amorphous InGaZnO4, In atom (bonded to 6 O; 4.00 Å from the defect) at interstitial H (charge -1; as H on metal; nearest metals In at 1.7 Å, Ga at 1.9 Å, Ga at 2.9 Å, In at 3.4 Å and In at 3.5 Å) by r2SCAN (remark: not checked against measurements; a learned potential made the glass; usually not the lowest form at this charge; without the cell's charged background, about 0.2 eV higher per unit of positive charge; with the core hole its sign may differ) → In 1s BE shift (initial state only) vs. mean In BE of the defect-free film -0.14 eV, In 1s binding energy shift in the initial-state approximation, relative to the same atom without the defect -0.16 eV